1. Cl₂Ge₃La₃ (space group C2/m), conduction-band electrons: r2SCAN + SOC (remark: The undoped crystal's own electrons and holes change the coefficient by 10 μV/K or more up to 10²¹ per cm³ at 300 K, up to 10²¹ at 600 K and up to 10²¹ at 900 K, and the second set's often at heavier doping and lower temperature too. Those values hang on the overlap, and on giving electrons and holes the same relaxation time. r2SCAN can close a real gap. HSE06 gives these bands no gap) maximum S²σ/τ at room temperature 0.65 ×10¹⁰ W/(m K² s), maximum S²σ/τ at 600 K 2.8 ×10¹⁰ W/(m K² s), maximum S²σ/τ at 900 K 6.8 ×10¹⁰ W/(m K² s)
2. grossite Al₄CaO₇, positive charge carriers (holes): r2SCAN + SOC maximum S²σ/τ at room temperature 13 ×10¹⁰ W/(m K² s), maximum S²σ/τ at 600 K 19 ×10¹⁰ W/(m K² s), maximum S²σ/τ at 900 K 21 ×10¹⁰ W/(m K² s)
3. As₂BeK₄ (space group R3̄m), positive charge carriers (holes): HSE06 + SOC (remark: The holes are so heavy that they may hop rather than move in bands, which the calculation assumes) maximum S²σ/τ at room temperature 17 ×10¹⁰ W/(m K² s), maximum S²σ/τ at 600 K 19 ×10¹⁰ W/(m K² s), maximum S²σ/τ at 900 K 19 ×10¹⁰ W/(m K² s)
4. B₂CRh₂Th (space group I4/mmm), positive charge carriers (holes): r2SCAN + SOC (remark: The undoped crystal's own electrons and holes change the coefficient by 10 μV/K or more up to 10²¹ per cm³ at 300 K, up to 10²¹ at 600 K and up to 10²¹ at 900 K, and the second set's often at heavier doping and lower temperature too. Those values, of which some even have their sign reversed, hang on the overlap, and on giving electrons and holes the same relaxation time. r2SCAN can close a real gap) maximum S²σ/τ at room temperature 0.069 ×10¹⁰ W/(m K² s)
5. ErNaS₂ (space group R3̄m), conduction-band electrons: r2SCAN + SOC maximum S²σ/τ at room temperature 13 ×10¹⁰ W/(m K² s), maximum S²σ/τ at 600 K 35 ×10¹⁰ W/(m K² s), maximum S²σ/τ at 900 K 63 ×10¹⁰ W/(m K² s)
6. FeTeZr (space group F4̄3m), positive charge carriers (holes): HSE06 + SOC maximum S²σ/τ at room temperature 31 ×10¹⁰ W/(m K² s), maximum S²σ/τ at 600 K 81 ×10¹⁰ W/(m K² s), maximum S²σ/τ at 900 K 120 ×10¹⁰ W/(m K² s)
7. O₄PbS (space group Pnma), positive charge carriers (holes): HSE06 + SOC maximum power factor divided by relaxation time at room temperature with a Seebeck coefficient magnitude of at least 100 μV/K 14 ×10¹⁰ W/(m K² s)
8. Ge₂LiN₃ (space group Cmc2₁), conduction-band electrons: r2SCAN + SOC maximum S²σ/τ at room temperature 2.3 ×10¹⁰ W/(m K² s), maximum S²σ/τ at 600 K 6.3 ×10¹⁰ W/(m K² s), maximum S²σ/τ at 900 K 11 ×10¹⁰ W/(m K² s)
9. BiSeTe (space group C2/m), positive charge carriers (holes): r2SCAN + SOC (remark: The undoped crystal's own electrons and holes change the coefficient by 10 μV/K or more up to 10¹⁹ per cm³ at 300 K, up to 10²⁰ at 600 K and up to 10²⁰ at 900 K, and the second set's often at heavier doping and lower temperature too. Those values, of which some even have their sign reversed, hang on the gap, and on giving electrons and holes the same relaxation time. r2SCAN usually makes a gap too narrow. HSE06 gives these bands a gap of 0.04 eV) maximum S²σ/τ at room temperature 28 ×10¹⁰ W/(m K² s), maximum S²σ/τ at 600 K 57 ×10¹⁰ W/(m K² s), maximum S²σ/τ at 900 K 74 ×10¹⁰ W/(m K² s)
10. Ba₂MgP₂ (space group Ibam), positive charge carriers (holes): HSE06 + SOC maximum power factor divided by relaxation time at room temperature with a Seebeck coefficient magnitude of at least 100 μV/K 11 ×10¹⁰ W/(m K² s)
11. AlLa₃O₆ (space group Cmc2₁), conduction-band electrons: HSE06 + SOC maximum S²σ/τ at room temperature 8.0 ×10¹⁰ W/(m K² s), maximum S²σ/τ at 600 K 14 ×10¹⁰ W/(m K² s), maximum S²σ/τ at 900 K 16 ×10¹⁰ W/(m K² s)
12. IrSi3P3 (space group P21), electrons: r2SCAN + SOC maximum power factor divided by relaxation time at room temperature with a Seebeck coefficient magnitude of at least 100 μV/K 13 ×10¹⁰ W/(m K² s)